r²SCAN run on NaAl(CN2)2 [Pbcn] finished: mean atomic volume = 11 Å^3/atom
r²SCAN run on Au4HgP10 [R3m] finished: ΔHf = -0.1 eV per atom